Simulation summary

Crystal & System & Method & Remark & Classical barrier to electron trapping by the defect in charge state +1, from configuration-coordinate curves [eV] \\
\hline
m-hafnium(IV) oxide & Ta_{i}, net magnetization 0 μB (q = +1), 1 μB (q = 0) & HSE06 hybrid DFT & the carrier changes its orbital on the way; from an extrapolated curve; such barriers missed their lab check, and real ones can be far lower & 0.02 \\